Calculated properties

r2SCAN meta-GGA gives tetragonal BaGaGeIr$_{2}$ in I4mm, tetragonal a quadrupole coupling size (Ga) of 24.9 MHz, a highest NQR line (Ga) of 12.5 MHz, a field gradient Vzz (Ge) of 4.66 ×10²¹ V/m², a field gradient's asymmetry (Ge) of 0.00, a quadrupole coupling size (Ge) of 22.1 MHz and a highest NQR line (Ge) of 3.68 MHz.
r2SCAN meta-GGA predicts that tetragonal AlGa$_{2}$Zn in P4/mmm, tetragonal has a quadrupole coupling size (Ga) of 8.70 MHz, a highest NQR line (Ga) of 4.51 MHz, a field gradient Vzz (Al) of -0.12 ×10²¹ V/m², a field gradient's asymmetry (Al) of 0.00, a quadrupole coupling size (Al) of 0.431 MHz and a highest NQR line (Al) of 0.129 MHz.
r2SCAN meta-GGA gives tetragonal FeY$_{2}$Zn in P4/mmm, tetragonal a quadrupole coupling size (Zn) of 4.81 MHz and a highest NQR line (Zn) of 1.44 MHz.
r2SCAN meta-GGA predicts that MoNi2Pt2 in C2/m has a quadrupole coupling size (Ni) of 9.37 MHz and a highest NQR line (Ni) of 4.95 MHz.
r2SCAN meta-GGA predicts that orthorhombic GeHfPt in Pnma, orthorhombic has a quadrupole coupling size (Ge) of 25.5 MHz and a highest NQR line (Ge) of 4.24 MHz.
r2SCAN meta-GGA predicts that trigonal Al$_{2}$Ge$_{2}$MgSr in P$\bar{3}$m1, trigonal has a quadrupole coupling size (Mg) of 2.77 MHz, a highest NQR line (Mg) of 0.831 MHz, a field gradient Vzz (Al) of 0.23 ×10²¹ V/m², a field gradient's asymmetry (Al) of 0.00, a quadrupole coupling size (Al) of 0.810 MHz and a highest NQR line (Al) of 0.243 MHz.
r2SCAN+rVV10 predicts that LaIrIn2Te in P4/mmm has a quadrupole coupling size (In) of 971 MHz, a highest NQR line (In) of 162 MHz, a field gradient Vzz (Te) of -11.6 ×10²¹ V/m² and a field gradient's asymmetry (Te) of 0.00.
r2SCAN+U gives Rb2Mn(SeO4)2·6H2O in P21/c a quadrupole coupling size (Mn) of 23.1 MHz, a highest NQR line (Mn) of 6.73 MHz, a field gradient Vzz (Se) of -1.57 ×10²¹ V/m² and a field gradient's asymmetry (Se) of 0.63.
r2SCAN meta-GGA gives CaAg6Ga2 in P4/mmm a quadrupole coupling size (Ga) of 7.72 MHz and a highest NQR line (Ga) of 3.86 MHz.
r2SCAN meta-GGA predicts that Mg2PdZnGa in P21/m has a quadrupole coupling size (Zn) of 12.4 MHz, a highest NQR line (Zn) of 3.68 MHz, a field gradient Vzz (Ga) of 6.86 ×10²¹ V/m², a field gradient's asymmetry (Ga) of 0.29, a quadrupole coupling size (Ga) of 28.4 MHz and a highest NQR line (Ga) of 14.4 MHz.
r2SCAN meta-GGA predicts that orthorhombic CrMoZr in Imma, orthorhombic has a quadrupole coupling size (Mo) of 3.27 MHz, a highest NQR line (Mo) of 0.924 MHz, a field gradient Vzz (Cr) of 1.93 ×10²¹ V/m², a field gradient's asymmetry (Cr) of 0.71, a quadrupole coupling size (Cr) of 7.00 MHz and a highest NQR line (Cr) of 3.79 MHz.
r2SCAN+U gives triclinic GeO$_{5}$PV in P$\bar{1}$, triclinic a quadrupole coupling size (V) of 7.46 MHz, a highest NQR line (V) of 1.59 MHz, a field gradient Vzz (P) of -1.63 ×10²¹ V/m² and a field gradient's asymmetry (P) of 0.77.
r2SCAN meta-GGA gives tetragonal Li$_{2}$O$_{4}$PbSr in I$\bar{4}$2m, tetragonal a quadrupole coupling size (Sr) of 8.44 MHz, a highest NQR line (Sr) of 1.41 MHz, a field gradient Vzz (Pb) of -0.55 ×10²¹ V/m², a field gradient's asymmetry (Pb) of 0.00, a field gradient Vzz (O) of 11.4 ×10²¹ V/m² and a field gradient's asymmetry (O) of 0.04.
r2SCAN+rVV10 gives C4H8ClNO2S in P21/c a quadrupole coupling size (S) of 44.3 MHz, a highest NQR line (S) of 23.5 MHz, a field gradient Vzz (Cl) of 1.60 ×10²¹ V/m², a field gradient's asymmetry (Cl) of 0.95, a quadrupole coupling size (Cl) of 3.16 MHz and a highest NQR line (Cl) of 1.80 MHz.
r2SCAN+rVV10 gives monoclinic CoCuMnSe$_{3}$ in P2$_{1}$/m, monoclinic a quadrupole coupling size (Co) of 51.6 MHz, a highest NQR line (Co) of 10.9 MHz, a field gradient Vzz (Mn) of -2.06 ×10²¹ V/m², a field gradient's asymmetry (Mn) of 0.80, a quadrupole coupling size (Mn) of 16.4 MHz and a highest NQR line (Mn) of 4.49 MHz.
r2SCAN meta-GGA gives hexagonal FeGa$_{2}$Hf$_{3}$Zr$_{3}$ in P$\bar{6}$2m, hexagonal a quadrupole coupling size (Zr) of 8.84 MHz, a highest NQR line (Zr) of 2.59 MHz, a field gradient Vzz (Fe) of 8.16 ×10²¹ V/m², a field gradient's asymmetry (Fe) of 0.01, a field gradient Vzz (Ga) of 9.77 ×10²¹ V/m² and a field gradient's asymmetry (Ga) of 0.00.
r2SCAN+rVV10 gives trigonal Cl$_{6}$KLiSe in P312, trigonal a quadrupole coupling size (Li) of 0.012 MHz, a highest NQR line (Li) of 0.006 MHz, a field gradient Vzz (Se) of -0.031 ×10²¹ V/m², a field gradient's asymmetry (Se) of 0.00, a field gradient Vzz (Cl) of 21.7 ×10²¹ V/m² and a field gradient's asymmetry (Cl) of 0.13.
r2SCAN meta-GGA gives tetragonal CoLa$_{2}$NPt in P4/mmm, tetragonal a quadrupole coupling size (Co) of 90.1 MHz, a highest NQR line (Co) of 19.3 MHz, a field gradient Vzz (N) of 0.43 ×10²¹ V/m², a field gradient's asymmetry (N) of 0.07, a quadrupole coupling size (N) of 0.214 MHz and a highest NQR line (N) of 0.164 MHz.
r2SCAN meta-GGA gives Mg2RuAl in P4mm a quadrupole coupling size (Al) of 7.00 MHz and a highest NQR line (Al) of 2.10 MHz.
r2SCAN meta-GGA gives monoclinic AlCuLa$_{2}$ in P2$_{1}$/m, monoclinic a quadrupole coupling size (Al) of 5.39 MHz and a highest NQR line (Al) of 1.56 MHz.
r2SCAN+rVV10 gives orthorhombic BaCaMgP$_{2}$ in Cmc2$_{1}$, orthorhombic a quadrupole coupling size (Ca) of 1.90 MHz, a highest NQR line (Ca) of 0.403 MHz, a field gradient Vzz (Mg) of 0.95 ×10²¹ V/m², a field gradient's asymmetry (Mg) of 0.93, a quadrupole coupling size (Mg) of 4.55 MHz and a highest NQR line (Mg) of 1.22 MHz.
r2SCAN meta-GGA predicts that rhombohedral Al$_{2}$IrSr in R$\bar{3}$m, rhombohedral has a quadrupole coupling size (Al) of 17.6 MHz and a highest NQR line (Al) of 5.27 MHz.
r2SCAN+rVV10 predicts that monoclinic C$_{8}$H$_{6}$Br$_{2}$Cl$_{2}$CuN$_{4}$ in P2$_{1}$/c, monoclinic has a quadrupole coupling size (Br) of 195 MHz, a highest NQR line (Br) of 99.8 MHz, a field gradient Vzz (Cl) of 35.2 ×10²¹ V/m², a field gradient's asymmetry (Cl) of 0.16, a quadrupole coupling size (Cl) of 69.4 MHz and a highest NQR line (Cl) of 34.9 MHz.
r2SCAN meta-GGA gives tetragonal CuMgP$_{4}$Si$_{2}$ in I$\bar{4}$, tetragonal a quadrupole coupling size (Cu) of 3.11 MHz, a highest NQR line (Cu) of 1.55 MHz, a field gradient Vzz (P) of -5.59 ×10²¹ V/m² and a field gradient's asymmetry (P) of 0.92.